Computed values

crystal, symmetry, system, functional, remark, result
Ag2HgBr4, I-42m, "(101) face, 10.7 Å thick layer", DFT (LDA), -, VBM depth below vacuum 6.67 eV
ordered W0.5Mo0.5SeTe, P-3m1, "vanadium-for-tungsten substitution, 1 out of 6", DFT-r2SCAN, doubtful: it includes the strain energy of another functional's geometry, substitution energy E_sub -0.51 eV